Simulation summary

formula & system & theory & mean net Bader charge of Gd [e] & mean net Bader charge of Hf [e] & mean net Bader charge of Zr [e] & mean net Bader charge of O [e] \\
\hline
vacancy-compensated Gd-doped Pca2₁ Hf0.5Zr0.5O2, Gd on 6.25% of cation sites and vacancies on 1.56% of O sites & (001) film at -1% biaxial strain, one quasi-random Hf15Zr15Gd2O63 cell & r2SCAN+rVV10 & 2.19 & 2.72 & 2.68 & -1.36 \\